A neutral phosphorus antisite on the palladium site in tetragonal BaPd4SnP2 (space group P4/mmm, No. 123) (32-atom cell) was studied in r²SCAN, where its maximum host-atom displacement equals 0.589 Å.